{"compound": "Cu3Au-type Pt3V", "system": "Ir_Pt center, 1 in every 24 substituted", "method": "optPBE-vdW", "remark": "doubtful: it includes the strain energy of another functional's geometry", "energy of substitution [eV]": 0.12}
{"compound": "SnHf2SSe5", "space_group": "Cm, No. 8", "system": "Bi_Se center (site 3 of 3), 1 in every 30 substituted", "method": "PET-OMAD-S+D3(BJ) (machine-learned potential)", "energy of substitution [eV]": 1.35}